Calculated properties

ωB97M-V/SMD//B3LYP-D4 predicts that the transition state in the aqueous cleavage of the Ti-N bond of Ti(OOH)(OH)2-NHTi(OH)3 (a cluster model of titanium nitride in peroxide) by water (3 further explicit waters, in pure water, hydrolysis; at this point: Ti-O forms, Ti-N breaks and H transfer) has a Ti-N Wiberg bond order (bond to the leaving group) of 0.08, an IAO charge on the central Ti atom of 1.48 e, an IAO charge on the leaving N of -0.91 e and a WBI of the forming Ti–O bond of 0.34.
ωB97M-V/SMD//B3LYP-D4 gives the second transition state in the aqueous cleavage of the Ti-N bond of Ti(OH)3-NHTi(OH)3 (a cluster model of the oxidised surface of a nitride of Ti) by H2SO4 (3 further explicit waters, etchant at 1 mol/L, its parts already together, a path on which the metal first binds the new group; at this point: Ti-O forms) a Ti-N Wiberg bond order (bond to the leaving group) of 0.54, an IAO charge on the central Ti atom of 1.49 e, an IAO charge on the leaving N of -0.92 e and a WBI of the forming Ti–O bond of 0.09.
ωB97M-V/SMD//B3LYP-D4 gives the second transition state in the aqueous cleavage of the Ti-N bond of Ti(OH)3-NH2 (a cluster model of the oxidised surface of a nitride of Ti) by HCl (3 further explicit waters, etchant at 1 mol/L, its parts already together, a path on which the metal first binds the new group; at this point: 2 H transfers) a Ti-N Wiberg bond order (bond to the leaving group) of 0.74, an IAO charge on the central Ti atom of 1.46 e and an IAO charge on the leaving N of -0.92 e.
ωB97M-V/SMD//B3LYP-D4 gives the second transition state in the aqueous cleavage of the Ti-N bond of Ti(OH)3-NHTi(OH)3 (a cluster model of the oxidised surface of a nitride of Ti) by two HF (3 further explicit waters, etchant at 1 mol/L, its parts already together, a path on which the metal first binds the new group; at this point: Ti-F forms) a Ti-N Wiberg bond order (bond to the leaving group) of 0.49, an IAO charge on the central Ti atom of 1.43 e, an IAO charge on the leaving N of -0.93 e and a WBI of the forming Ti–F bond of 0.06.